Computed values

formula & space group & case & theory & result \\
\hline
LaSc2S4I & P4/mmm & - & PBEsol & lattice constant a 4.778 Å; lattice constant c 10.44 Å; density 3.373 g/cm³; mean distance to the nearest neighbour 2.584 Å; shortest distance from Sc to its first shell of neighbours 2.488 Å; longest distance from Sc to its first shell of neighbours 2.795 Å \\
Ta2NbRu3 & P4/mmm & -2% isotropic strain within the (001) plane & PBE & lattice constant a 3.012 Å; lattice constant c 10.45 Å; density 13.28 g/cm³; mean distance to the nearest neighbour 2.710 Å; shortest distance from Nb to its first shell of neighbours 2.844 Å; longest distance from Nb to its first shell of neighbours 3.492 Å \\
LaYO3 & P3m1 & - & PBE & lattice constant a 3.812 Å; lattice constant c 6.047 Å; density 6.018 g/cm³; mean distance to the nearest neighbour 2.333 Å; shortest distance from Y to its first shell of neighbours 2.232 Å; longest distance from Y to its first shell of neighbours 2.244 Å \\
Y2OTe2 & P-6m2 & -1% axial strain in the [0001] direction & r²SCAN & lattice constant a 4.008 Å; lattice constant c 9.913 Å; density 5.405 g/cm³; mean distance to the nearest neighbour 2.728 Å; shortest distance from Te to its first shell of neighbours 3.003 Å; longest distance from Te to its first shell of neighbours 3.042 Å \\